DFT results

HSE06 (partly with r2SCAN force constants) + T-matrix and Boltzmann transport predicts that a C substitutional on N (C_N) in c-BN (q = -1, without phonon-carrier scattering) (remark: the same calculation in r2SCAN missed its lab check on dopants that give free carriers; the defect's scattering is probably a little low) has a n_defect for a 10% reduction in κ_L at room temperature of 6.7e+20 per cm³.